First-principles data

Crystal & Space group & Case & Theory & Remark & Result \\
\hline
cristobalite-like germanium(IV) selenide & I-42d & B-for-Se substitution & HSE06 hybrid DFT & a charge may not be stable; the host's gap may be too narrow & charge-state transition level (2-/-) referenced to the VBM 2.01 eV; charge-state transition level (2-/-) under the CBM 0.44 eV; charge-state transition level (3-/2-) referenced to the VBM 2.07 eV; charge-state transition level (3-/2-) under the CBM 0.37 eV \\
Sn_n (n = 4) on O-precovered Mo(110) (½ ML O in threefold hollows, 2×1 periodicity) & - & unreacted with the surface & RPBE & the same calculation in r2SCAN+rVV10 missed its lab check; a larger cell may hold a lower, longer shape & energy of the non-flat (heaped or upright) geometry referenced to the flat-lying geometry 0.36 eV \\
reaction Ta(cyclo[CCHCHCHCH])(Cp)* → Ta(Cp)* + cyclo[CCHCHCHCH]* on N-terminated ε-TaN(10-11) & - & - & RPBE//rev-vdW-DF2 & an adsorbate's ring lies on the surface, and has nearly left its metal; a much lower path may exist & forward barrier E_a,fwd, referenced to the adsorbed reactant 1.31 eV \\
hydrolysis of the Si–O bond of Si(OH)2F-OH in aqueous solution & - & 3 further explicit waters, in pure water, associative path & LC-ωPBE-D3(BJ)/SMD//B3LYP-D4 & this method missed its lab check; in ωB97M-V/SMD it lies below a neighboring minimum, so is no barrier from that side & relative Gibbs energy of the third transition state (hydrogen transfer, 25 °C, separated reactants = 0) 40.4 kJ/mol \\
(111) surface of iridium with 25% of its fcc hollows occupied by oxygen in a 2×2 superstructure & - & Cl atom (bonded to Ir of the surface; one of 3 alike) of reacted SnCl4 (split into ClSn (on Ir) and 3 × Cl (on Ir)), coverage 0.98 per nm² & PBEsol ΔSCF on r2SCAN+rVV10 geometries & not checked against measurements; other products may be lower & BE(Cl 2p3/2) + Φ(adsorbate-free surface) − BE(Cl 2p3/2, Cl bonded to Sn in SnCl4 gas) -3.07 eV \\
initially clean Ru(0001) after adsorption of 7.9 I atoms per nm² & - & removal of one surface atom as RuI(g), 0.76 nm² cell & RPBE//r2SCAN+rVV10 & not checked against measurements; an upper bound & E_rem, lowest value among the sites found, any ligands sourced from the surface 4.37 eV \\
one Cs atom on an unsupported 1H-MoS2 monolayer in which a single Mo is replaced with Re & - & at its deepest site & r2SCAN+rVV10 & the spin state depends on the k-mesh & Cs magnetic moment (Hirshfeld) 0.00 Bohr magnetons; net magnetic moment (spin) 0.0 Bohr magnetons \\
amorphous SiOCN with 11% H (modelled as Si40O40N18C10H14) & - & reaction Si-C + H2S → Si-SH + H-C of one molecule with one Si-C bond, at one 1.98 Å bond picked for a low transition state and for a low product, with the attacked Si bonded to 2 O, 1 N and 1 C, and the leaving C to 2 H and 2 Si at angles of 97°, 109° and 140° to the bond & PBE0-D3(BJ) on r2SCAN+rVV10 geometries & barely checked against measurements; the glass is a bond-switching model; probably about 0.2 eV too low, to judge by coupled cluster on molecules & E_act with respect to the molecule's most favorable state next to the bond 1.09 eV \\
Y at the coincidence interface of Cu(111) with bcc Ta(110) & - & substituting on the most compressed Cu site, one solute atom per 0.78 nm², matched at 14:10 surface cells, rotated by 10.2°, Ta strained by 3.1% and -2.7% & r2SCAN meta-GGA & not checked against measurements; an idealized interface, with no sites tried inside the Ta & segregation energy from substitutional solution in bulk copper (negative when the solute is bound) 0.18 eV \\
B1 magnesium monoxide & - & B-for-Mg substitution, charge +1, C3v symmetry, local vibrational mode: the 3rd highest of 3 & r2SCAN meta-GGA & its lab check passed, but had no case like this & harmonic vibrational frequency 754 cm-1; ω_harm (defect B: ¹¹B → ¹⁰B) 775 cm-1 \\
Q³ α-cristobalite SiO2(101) surface (4.9 SiOH nm⁻²) & - & band of the skeletal bend at CH bonded to two C and O (mixed with the skeletal bend at Hf bonded to five O; the lower in wavenumber of 2 such; one mode per cell) at the reacting site after the step O-H* + Hf(OiPr)4 → O-Hf(OiPr)3* + iPrOH, 1.6 nm² cell & r2SCAN+rVV10 & not checked against measurements; the product may have lower forms & per-cell infrared absorption intensity for light polarized normal to the surface 6.5 km/mol \\
C-type yttrium sesquioxide & - & F-for-O substitution next to a F-for-O substitution, charge -1, spin 1/2, about C1 symmetry, nucleus: Y with 6 O at 2.25 to 2.37 Å, 3.65 Å from the atom with the most spin & PBEsol on HSE06 geometries & hardly checked against measurements for such a metal; the orbital term is left out, and may be large; the isotropic part lacks core polarization & isotropic part of the ⁸⁹Y hyperfine tensor -17.6 MHz; axial component b of the ⁸⁹Y hyperfine tensor (where A∥ = a + 2b) -2.92 MHz \\
bare Ge(100) in the p(2×2) buckled-dimer reconstruction & - & Si atom (bonded to H and 3 N) of intact adsorbed SiH(NMe2)3, coverage 0.78 per nm² & r2SCAN+rVV10 & - & bonded Si–H distance 1.47 angstrom; length of the shortest silicon–nitrogen bond 1.70 angstrom; maximum Si–N bond length 1.81 angstrom; height along the surface normal, measured from the adsorbate-free slab's topmost heavy atom 2.0 angstrom \\
amorphous ternary oxide containing indium and zinc in a mole ratio of 2 to 1 & - & O atom (bonded to 2 In and 2 Zn; 3.32 Å from the defect) at an O vacancy (charge +2; the missing O was bonded to 4 In; nearest metals In at 2.1 Å, In at 2.3 Å, In at 2.5 Å, In at 2.6 Å and In at 3.3 Å) & r2SCAN meta-GGA & not checked against measurements; a learned potential made the glass; without the cell's charged background, about 0.2 eV higher per unit of positive charge; with the core hole its sign may differ & O 1s BE shift (initial state only) vs. mean O BE of the defect-free film -0.20 eV; ΔE_B(O 1s, initial state) with respect to the same site in the defect-free cell 0.16 eV \\
excess argon atom in a-MoN & - & in one cell, at the most stable site, with nearby atoms N 2.65, N 2.68, N 2.74, Mo 2.77, Mo 2.84, Mo 2.85, N 2.94, Mo 2.97, N 3.00, Mo 3.23, Mo 3.25, Mo 3.32, Mo 3.33, Mo 3.43, Mo 3.46 Å away, without zero-point energy & r2SCAN meta-GGA & not checked against measurements; the glass itself settled at a site, which makes this unsure; a site's energy may be too low, if the glass itself settled; a most stable site has a host atom moved to another place, and a lower one may have been missed; a learned potential made the glass & insertion energy at the most favourable site per atom, with respect to Ar gas 3.49 eV \\
intermediate of the gas-phase reaction Hf(CH3)2Cp2 + SiCl(OSiH3)3 → Hf(CH3)2CpCl + Si(OSiH3)3(cyclo[CHCHCHCHCH]) & - & singlet, whose only reacting bonds are the old Hf-C and the new Si-C; second reactant: a molecular model of a chloride; surface modeled: silica & ωB97X-D3(BJ) & - & separation of the silicon and carbon atoms between which the reaction forms a bond 1.92 angstrom; MBO of the Si–C bond that forms in the reaction 0.78 \\
elementary step SiHCl3* → SiCl3* + H* on NiSi2(111) (Si termination) with CO pre-adsorbed at 7.8 per nm² & - & 1.15 nm² cell & harmonic transition-state theory on RPBE//rev-vdW-DF2 & the surface itself rearranges; the layer rearranges into a lower form than its reference; the layer has a lower arrangement that the search missed; counts from the reactant's rearranged layer; the top may be too high, as its layer is in a higher form than the reactant's; the layer is metastable; only an estimate, as no saddle converged; may be too fast, as any rise to the separated fragments isn't counted; the reactant is unbound in this method, so this means little & log₁₀ of the forward rate constant k_f (s⁻¹) at 200 °C 1.2; log₁₀ of the forward rate constant k_f (s⁻¹) at 300 °C 3.0; log₁₀ of the forward rate constant k_f (s⁻¹) at 400 °C 4.3 \\
hexagonal boron nitride & - & Al-for-B substitution next to a Be-for-B substitution, at the measured lattice, charge +1, spin 1, about C1 symmetry, nucleus: N with 2 B at 1.44 to 1.45 Å and 1 Be at 1.58 Å, 2.73 Å from the atom with the most spin & r2SCAN on HSE06 geometries & in a test radical the isotropic part was over 25% off the all-electron value & ¹⁴N isotropic hyperfine coupling constant 8.57 MHz; ¹⁴N dipolar HFCC A_dip (A∥ = A_iso + 2A_dip) 7.74 MHz \\
non-crystalline In–Ga–Zn oxide with [In]:[Ga]:[Zn] = 1:4:1 & - & In atom (bonded to 6 O; 3.59 Å from the defect) at interstitial H (charge -1; as a hydroxyl; nearest metals Ga at 2.5 Å, In at 2.7 Å, In at 2.8 Å, In at 3.2 Å and Ga at 3.2 Å) & LAK on r2SCAN geometries & such values missed their lab check, which had only other elements; a learned potential made the glass; metals trap two of the electrons, and in HSE06 such forms are almost never as stable as charge +1 & C_Q (e²qQ/h) of ¹¹⁵In -181 MHz \\
gallium monoarsenide & F-43m & Ti_Ga at the As core of the 90° Shockley partial dislocation, Burgers vector 1/6⟨112⟩, line along ⟨110⟩, glide plane (111), core structure: glide set, with the double-period reconstruction, one defect per 16.0 Å of line & r2SCAN meta-GGA & this method missed its lab check in Si; includes the potential of a charged line, which depends on the cell & dislocation binding energy with the Fermi level at the middle of the band gap, positive if attractive, defect charge 0 in the bulk and -1 at the dislocation core 1.04 eV; defect–dislocation interaction energy at defect charge q = -1, with attraction counted as positive 1.55 eV \\
bare Si0.5Ge0.5(100), with buckled dimers (p(2×2)) & - & C atom (bonded to 3 C) of intact adsorbed Ru(EtCp)2, coverage 0.82 per nm² & r2SCAN ΔSCF on r2SCAN+rVV10 geometries & its lab check passed, but had no case like this; one random arrangement of the alloy; partly dissociated, with a bond stretched by over 18%; less sure, as electrons probably drifted into a level that the hole pulls down & C 1s core-level binding energy (CLBE, from the surface's pre-adsorption vacuum level, aligned to one measured peak) 289.15 eV \\
glassy In2O3 & - & In atom (bonded to 5 O; 4.00 Å from the defect) at interstitial H (charge -1; as a hydroxyl; nearest metals In at 2.6 Å, In at 2.7 Å, In at 2.7 Å, In at 2.7 Å and In at 2.9 Å) & HSE06 on r2SCAN geometries & such values missed their lab check, which had only other elements; a learned potential made the glass; it may ionize in a larger cell; metals trap two of the electrons, and in HSE06 such forms are almost never as stable as charge +1 & C_Q (e²qQ/h) of ¹¹⁵In -123 MHz \\
gas-phase ion-pair formation e⁻ + MgCp(NEt2) → MgCp⁻ + NEt2⁺ (rearranged) + e⁻ & - & - & ωB97M-V//ωB97X-D3(BJ) & not checked against measurements & thermochemical threshold E_th(0 K) 7.15 eV \\
reaction Rh(acac)(cod)* → Rh(cod)* + acac* on Rh(211) precovered with 7.9 NH per nm² & - & 1.78 nm² cell, acac: acetylacetonate, cod: 1,5-cyclooctadiene & RPBE//rev-vdW-DF2 & the clean surface was searched harder than the layer; it binds differently on the clean surface & transition-state destabilisation relative to the clean surface, both energies referenced to the gas (positive = less stable) 1.72 eV \\
ruthenium monosilicide & Pm-3m & O interstitial next to a vacancy on the Si sublattice & r2SCAN + defect scattering theory & not checked against measurements & residual resistivity per atomic percent in the dilute limit 39.8 μΩ cm per at.% \\
the gas-phase ligand exchange Al(CH3)2Cl + BBr3 → Al(CH3)BrCl + BBr2CH3 & - & - & transition-state theory with Eckart tunneling on PBE0-D3(BJ)//ωB97X-D3(BJ) & not checked against measurements & log10(k_∞/cm³ molecule⁻¹ s⁻¹) at 100 °C -16.6; log10(k_∞/cm³ molecule⁻¹ s⁻¹) at 200 °C -16.3; log10(k_∞/cm³ molecule⁻¹ s⁻¹) at 300 °C -16.1; log10(k_∞/cm³ molecule⁻¹ s⁻¹) at 400 °C -15.9 \\
SrO-terminated, hydroxylated and reconstructed tetragonal SrTiO3(001) surface with two-Sr-bridging OH and lattice OH, after uptake of 5.0 HCl per nm² & - & reaction HCl(g) → HCl(surface, split or whole), 1.21 nm² cell & r2SCAN+rVV10 & not checked against measurements; a rebuilt layer, which a real surface needn't reach & integral reaction energy at this coverage, averaged from zero coverage -1.78 eV; mean ΔE_rxn from 3.3 nm⁻² up to this coverage -1.41 eV \\
Cu(100)-supported Re4 cluster & - & lowest flat-lying form & r2SCAN+rVV10 & - & minimum Re-Re interatomic distance in the cluster 2.34 angstrom; shortest distance to a surface Cu atom 2.59 angstrom; net Bader charge of the cluster 0.11 e; Hirshfeld-partitioned net spin moment on the supported cluster 0.0 Bohr magnetons; cluster adhesion energy referenced to the unrelaxed gas-phase cluster in its supported shape (positive means bound) 11.48 eV \\
a vacancy of O at the 180° domain wall on (010) in polar orthorhombic (Pca21) HfO2 & - & with the tetragonal pattern kept and the polar layers in register, at -1% biaxial strain across the polar axis, charge 0, defect at (0.25, 0.75, 0.25) of the non-polar parent's cell, 3-fold O site, one defect per 53 Å² of wall, wall moving with oxygen staying in its cation tetrahedron & PBEsol on r2SCAN+rVV10 geometries & not checked against measurements & ΔE‡ of the domain-wall step through the defect, easier direction 0.095 eV; energy barrier for the DW to step through the point defect, hard direction of motion 0.095 eV; overall DW propagation barrier across the defect site (easier direction) 0.245 eV; overall barrier to wall passage through the defect, higher-barrier direction 0.246 eV; ΔE‡ for motion of the undefected domain wall, same area of wall 0.182 eV \\
tetragonal magnesium difluoride & - & Cd-for-Mg substitution & DD-RSH-CAM & this charge state isn't settled & distance between Cd and its nearest neighbor F in the +1 charge state 1.98 angstrom; off-center displacement of Cd (charge state +1) 0.02 angstrom; distance between Cd and its nearest neighbor F in the 0 charge state 2.15 angstrom; off-center displacement of Cd (charge state 0) 0.00 angstrom; distance between Cd and its nearest neighbor F in the -1 charge state 2.29 angstrom; off-center displacement of Cd (charge state -1) 0.23 angstrom \\
single-layer WSe2 with an amorphous Al2O3 overlayer & - & Al atom (bonded to 4 O at 1.68 to 1.84 Å; 1.7 Å from the defect's centre; 2.4 Å into the amorphous Al2O3 from the interface) at an O dangling bond (backed by two Al) (charge -1; 1.5 Å into the amorphous Al2O3 from the interface) in a stack & HSE06 ΔSCF on HSE06+D3(BJ) geometries & atoms' shifts narrowly missed their lab check; one small model of the interface; the frozen core made Al's shifts 12% off in test molecules & Al 2p core-electron binding energy shift (ΔCEBE), zeroed at the interior average of the amorphous Al2O3 film without the defect -0.81 eV \\
non-crystalline In–Ga–Zn oxide with [In]:[Ga]:[Zn] = 4:1:1 & - & O atom (neighbours In at 2.03 Å (which has 4 O), Zn at 2.05 Å (5 O), In at 2.09 Å (4 O); 2.8 Å from the defect) at an O vacancy holding one H (charge +1; as H on metal; the missing O was bonded to 4 In; nearest metals In at 2.1 Å, In at 2.3 Å, In at 2.5 Å, In at 2.6 Å and Ga at 3.3 Å) & r2SCAN ΔSCF & not checked against measurements; a learned potential made the glass; without the cell's charged background, about 0.2 eV higher per unit of positive charge & O 1s BE shift vs. mean O BE of the defect-free film 0.25 eV \\